Crystal & Space group & Case & Theory & Remark & Formation energy [eV] \\
\hline
TeBr$_{4}$ (tellurium tetrabromide) & No. 2 & neutral Te vacancy (VTe), Br-rich environment, 30 atoms per supercell & PBEsol+D3(BJ) & doubtful: it includes the strain energy of another functional's geometry & -0.78 \\
CdZn7S6Te2 & Cm & neutral Cd interstitial, 32-atom cell, from the pure elements & DFT-PBEsol & - & 2.77 \\
Pb$_{3}$Mn$_{3}$P$_{2}$TeO$_{14}$ & No. 150 & neutral Pb vacancy (VPb), vs. pure elements, 46 atoms/cell & DFT-PBEsol & not the ground state & 1.31 \\
Y$_{5}$Ga$_{2}$Sn & No. 69 & neutral Sn vacancy (VSn), vs. pure elements, 32 atoms/cell & DFT-HSE06 & doubtful: it includes the strain energy of another functional's geometry & 3.96 \\